Calculated properties

We ran PBEsol on tetragonal V₂ZrB₂ [I4/mmm] and found that its resistivity–mean free path product in the basal plane is 9.271 10⁻¹⁶ Ω m², its ρ × λ parallel to the c axis is 11.81 10⁻¹⁶ Ω m² and its Poisson's ratio (Hill) is 0.256.

When rhombohedral AgPdO₂ [R-3m] is calculated with PBEsol, the resistivity–mean free path product in the basal plane is 10.91 10⁻¹⁶ Ω m² and the ρ × λ parallel to the c axis is 13.51 10⁻¹⁶ Ω m².